First-principles data

Crystal  Space group  Method  Result
YbCu₄Al₈  I4/mmm  r2SCAN  average Bader volume per Yb atom 15.7 Å3; average Bader volume per Cu atom 18.5 Å3; average Bader volume per Al atom 13.0 Å3
AuInAs₂  P2/m  r2SCAN  average Bader volume per Au atom 23.2 Å3; average Bader volume per In atom 22.0 Å3; average Bader volume per As atom 22.2 Å3
Zr₂CuAl₂  C2/m  r2SCAN  average Bader volume per Zr atom 16.9 Å3; average Bader volume per Cu atom 22.6 Å3; average Bader volume per Al atom 16.9 Å3
Mg4Ga2Al  P-1  r2SCAN  average Bader volume per Mg atom 8.5 Å3; average Bader volume per Ga atom 35.4 Å3; average Bader volume per Al atom 34.0 Å3
PdAuZn₂  P4/mmm  r2SCAN  average Bader volume per Pd atom 17.0 Å3; average Bader volume per Au atom 19.4 Å3; average Bader volume per Zn atom 11.3 Å3
Y₆Se₅  C2/m  r2SCAN+rVV10  average Bader volume per Y atom 19.7 Å3; average Bader volume per Se atom 31.3 Å3
Ti₂Co₃Sn  P-3m1  r2SCAN  average Bader volume per Ti atom 9.8 Å3; average Bader volume per Co atom 15.0 Å3; average Bader volume per Sn atom 17.8 Å3
Ta₂WS₆  C2/m  r2SCAN+rVV10  average Bader volume per Ta atom 11.7 Å3; average Bader volume per W atom 13.6 Å3; average Bader volume per S atom 23.1 Å3
spinel CdIn₂Se₄  -  r2SCAN+rVV10  average Bader volume per Cd atom 22.7 Å3; average Bader volume per In atom 16.6 Å3; average Bader volume per Se atom 32.1 Å3
Sr2Cu4GeP3  P-4m2  r2SCAN  average Bader volume per Sr atom 17.0 Å3; average Bader volume per Cu atom 13.6 Å3; average Bader volume per Ge atom 18.8 Å3; average Bader volume per P atom 21.2 Å3
TmPtGe₂  Immm  r2SCAN  average Bader volume per Tm atom 15.7 Å3; average Bader volume per Pt atom 23.0 Å3; average Bader volume per Ge atom 18.4 Å3
Tl2SrV3F12  C2/m  r2SCAN+U  average Bader volume per Tl atom 32.0 Å3; average Bader volume per Sr atom 16.8 Å3; average Bader volume per V atom 8.5 Å3; average Bader volume per F atom 14.4 Å3